First-principles data

## Al4As3P [P-43m], neutral H interstitial, 32-atom cell, from the pure elements
MACE-MPA-0 (machine-learned potential) results
formation energy E_f: 1.1 eV

## InAl2AsSb2 [I-4m2], neutral As vacancy, 30-atom cell, from the pure elements
WC results
remark: doubtful: it includes the strain energy of another functional's geometry
formation energy E_f: 3.2 eV